Computed values

We ran GFN1-xTB (tight binding) on 36H-SiC (P3m1) (-1.5% biaxial strain in the (0001) plane) and found that its calculated band gap is 2.1 eV. Experiment gives unstrained SiC (6H, P63mc) a band gap of 2.86 eV (300 K).
When Sn<sub>4</sub>Pt<sub>3</sub>Ni<sub>5</sub>Zr<sub>4</sub> (P-43m) is calculated with HSE, the calculated band gap is 0.0 eV.
We ran r²SCAN-L on Cu<sub>3</sub>CS<sub>4</sub> (I-42m) (uniaxial strain ∥ [001]: +1%, transverse dimensions constant) and found that its calculated band gap is 0.0 eV.
When Ag<sub>2</sub>Si<sub>3</sub> (P6<sub>3</sub>/mmc) (in the unit cell of Ag<sub>2</sub>Ge<sub>3</sub>) is calculated with DFT-LDA, the calculated band gap is 0.0 eV.
We ran optB88-vdW on BiCo<sub>2</sub>SbO<sub>6</sub> (R-3) (spin polarization neglected) and found that its calculated band gap is 0.0 eV.
When ZnHg2S2Se (C2) is calculated with HSE, the calculated band gap is 1.8 eV.
We ran AM05 on NiFe<sub>2</sub>Mn<sub>3</sub> (P3m1) and found that its calculated band gap is 0.0 eV.
We ran PBEsol+D3(BJ) on PbCa<sub>2</sub>Cl<sub>6</sub> (P-31m) and found that its calculated band gap is 3.8 eV.
When H<sub>4</sub>MnO<sub>2</sub>Cl<sub>2</sub> (C2/m) ([001] axis strained uniaxially by +3%) is calculated with GGA-PBEsol (remark: not the ground state), the calculated band gap is 1.6 eV.
When ordered SnS<sub>0.2</sub>Te<sub>0.8</sub> (Imm2) (external pressure of 2 GPa) is calculated with HSE, the calculated band gap is 0.0 eV.
We ran evGW@r²SCAN on monoclinic tungsten trioxide (P2<sub>1</sub>/c) ([010], [001] shear strain component = +1.5%) and found that its calculated band gap is 3.2 eV. In the lab, unstrained WO3 (monoclinic, P21/c) shows a band gap of 2.8 eV.
We ran rev-vdW-DF2 on CuAsSe (Pbcn) and found that its calculated band gap is 0.0 eV.